Computed values

According to DD-RSH-CAM, Sr on Si's site in zinc-blende GeSi (F-43m) (remark: a charge may not be stable; not converged with the cell's size) has a transition level above valence band (-1/-2) of 0.79 eV and a transition level below conduction band (-1/-2) of 0.21 eV. According to rev-vdW-DF2, splitting of Ti(C₆H₆)(NH₃)* into Ti(NH₃)* + C₆H₆* on the mixed nitrogen/titanium-terminated TiN(100) surface has a Ti-C distance in the transition state (breaking bond) of 3.09 Å, a magnitude of the transition state's imaginary frequency (rigid slab) of 76 cm-1, a net Bader charge on the adsorbate in the transition state of 0.42 e and a zero-point correction to the forward barrier of -0.01 eV. According to r²SCAN+rVV10, the reaction SiHCl(g) + H* → SiH2Cl* (insertion in a surface bond) at a surface Si atom on H-covered (0001) surface of 4H-SiC (periodic surface cell, 0.98 nm²) (remark: not checked against measurements) has an activation barrier (from the adsorbed state) of 0.19 eV, a transition-state energy (relative to the separated reactants) of -0.28 eV and a reverse barrier of 1.77 eV. At the r²SCAN on HSE06 geometries level, interstitial Ti in monoclinic HfO2 (P21/c) (charge +1, spin 1/2, about Ci symmetry, nucleus: Ti with 6 O at 2.02 to 2.52 Å and 2 Hf at 2.51 Å, part of the defect and with the most spin) (remark: not checked against measurements) shows a quadrupole coupling eQVzz/h of ⁴⁷Ti of 90.0 MHz. At the RPBE//r²SCAN+rVV10 level, the removal of one surface atom as RuBr3(g) on Ru(0001) + 11.9 Br/nm² (adsorbed on the bare surface) (0.76 nm^2 surface supercell) (remark: not checked against measurements; a rebuilt layer, which a real surface needn't reach; an upper bound) shows a removal energy (at the easiest site found, with any ligands taken from the surface) of 0.76 eV. At the rev-vdW-DF2 level, the band of the Si-H stretch of SiH bonded to three Si (2 modes per cell) at the reacting site after the step O-H* + MoO2Cl2 → O-MoO2Cl* + HCl on silicon (100)-(2×1) surface with one OH group and one hydrogen atom per dimer and the groups lined up on one side of the row (supercell cross-section 1.2 nm²) (remark: the product may have lower forms) shows a mean length of the stretching bonds of 1.502 Å. At the r²SCAN ΔSCF level, an In atom (with a share of the trapped electrons; neighbours O at 2.06, 2.12, 2.46 and 2.51 Å; nearest metal In at 2.96 Å; 1.78 Å from the defect) at an O vacancy (charge 0; the missing O was bonded to 2 In and 1 Zn; nearest metals In at 1.8 Å, In at 1.9 Å, Zn at 2.0 Å, Ga at 3.0 Å and Zn at 3.4 Å) in amorphous InGaZnO₄ cooled from the melt at 3 K/ps (remark: not checked against measurements; a learned potential made the glass) shows a core-level In 3d binding-energy shift (relative to its element's mean in the defect-free film) of -0.36 eV. At the r²SCAN+rVV10 level, single Hf atom on freestanding 1H-WS₂ monolayer with two adjacent S vacancies in the top S layer (initial adsorption site, atom arriving from below) (remark: this method missed its lab check) shows a height above the sheet's mid-plane of -2.92 Å. At the r²SCAN+rVV10 level, the band of the O-H stretch of weakly hydrogen-bonded OH bonded to Si (the higher in wavenumber of 2 such; 2 modes per cell) at the reacting site before the step O-HfCl3* + N2H4 → O-HfCl2(NHNH2)* + HCl (earlier: HfCl4 binds at O-H and loses Cl as HCl) on hydroxylated α-cristobalite SiO₂(101) (single silanols, 4.9 OH/nm²) (supercell cross-section 1.6 nm²) (remark: such values missed their lab check in r2SCAN+rVV10) shows a harmonic wavenumber of the band's lowest mode of 3776 cm-1 and a harmonic wavenumber of the band's highest mode of 3783 cm-1. At the ωB97X-D3(BJ) level, gaseous [(AlMe2Cl)2]⁻ (doublet, rearranged, anion of: chlorodimethylaluminium dimer) shows a Hirshfeld charge on each Al atom of 0.35 e, a Hirshfeld charge on each Cl atom of -0.32 e, a Hirshfeld spin population on each Al atom of 0.33 and a Hirshfeld spin population on each Cl atom of 0.05. At the DFT (PBEsol) level, planar-constrained hexagonal h-AlN with 12.5% of the cations replaced by Mg and 12.5% by Ti (cell and ions relaxed to zero stress, single Al₃₆Mg₆Ti₆N₄₈ SQS cell) (remark: not checked against measurements) shows a lattice constant a of 3.355 Å and a lattice constant c of 4.179 Å. At the HSE06 on r²SCAN+rVV10 geometries level, monoclinic P21/c Hf₀.₅Zr₀.₅O₂ with 6.25% cation-site Gd doping and 1.56% of O sites vacant for charge compensation (epitaxially strained to the (001) plane of the polar phase at +2% biaxial strain, in its own lowest-energy orientation, single Hf₁₅Zr₁₅Gd₂O₆₃ SQS) (remark: not checked against measurements; 4f levels left out) shows a computed band gap (counting any defect levels) of 5.29 eV.